Computed values

Compound  Space group  System  Method  Remark  ⁹¹Zr Fermi contact term A_iso [MHz]
ordered Hf₀.₅Zr₀.₅O₂  Pc  defect pair of a F dopant on an O site and a C dopant on an O site (F_{O}–C_{O}), polar orthorhombic phase, Hf and Zr in alternate (001) planes, charge -2, spin 1/2, on the O site with 1 Hf and 2 Zr at a mean 2.11 Å and the O site with 2 Hf and 2 Zr at a mean 2.19 Å, about C1 symmetry, nucleus: Zr with 6 O at 2.11 to 2.43 Å and 1 F at 2.14 Å, with the most spin  HSE06  hardly checked against measurements for such a metal; much of the isotropic part may be the PAW potential's error; the isotropic part is numerically unsure by about 3 MHz; the orbital term is left out, and may be large; the isotropic part lacks core polarization  81.3
monoclinic ZrO2  P21/c  Y on Zr's site next to a vacancy of O, charge 0, spin 1/2, on the O site with 3 Zr at a mean 2.09 Å, about C1 symmetry, nucleus: Zr with 6 O at 2.05 to 2.27 Å, 3.49 Å from the atom with the most spin  PBEsol on HSE06 geometries  hardly checked against measurements for such a metal; much of the isotropic part may be the PAW potential's error; the isotropic part is numerically unsure by about 3 MHz; the orbital term is left out, and may be large; the isotropic part lacks core polarization  -40.8
zircon-type ZrSiO₄  -  silicon–oxygen divacancy (V_{Si}–V_{O}), charge -3, spin 1/2, about Cs symmetry, nucleus: Zr with 7 O at 2.00 to 2.36 Å, 3.71 Å from the atom with the most spin  r2SCAN on HSE06 geometries  hardly checked against measurements for such a metal; much of the isotropic part may be the PAW potential's error; the isotropic part is numerically unsure by about 3 MHz; the orbital term is left out, and may be large; the isotropic part lacks core polarization; in a test radical the isotropic part was over 25% off the all-electron value  -23.2